Calculated properties

Formula; System; Functional; Remark; Adsorption energy penalty vs. the clean surface (positive = weaker binding) [eV]
NH2NH* on Ir(211) at an EtCp precoverage of 1.6 nm⁻²; 1.82 nm² of surface per periodic cell; RPBE//rev-vdW-DF2; "the same calculation in rev-vdW-DF2 missed its lab check on clean surfaces; the clean surface's cell may differ in width"; 0.18
SiH3SiH2SiH2 on Mo3Si(110) with Si termination and an I precoverage of 5.9 per nm²; 1.35 nm² of surface per periodic cell; optB88-vdW//rev-vdW-DF2; "the same calculation in rev-vdW-DF2 missed its lab check on clean surfaces; an adsorbate has partly split"; 1.92
atomic I adsorbed on Ru(0001) precovered with 1.3 dmbd per nm²; 1.59 nm² cell, dmbd: 2,3-dimethylbutadiene; RPBE//rev-vdW-DF2; "the same calculation in rev-vdW-DF2 missed its lab check on clean surfaces; the clean surface's cell may differ in width"; 0.17
H2 adsorbed on Rh(211) precovered with 2.2 hfac per nm²; 1.78 nm² cell, hfac: hexafluoroacetylacetonate; optB88-vdW//rev-vdW-DF2; "the same calculation in rev-vdW-DF2 missed its lab check on clean surfaces; it may split as it lands; the search may have missed a lower arrangement of the layer; the clean surface's cell may differ in width"; 0.29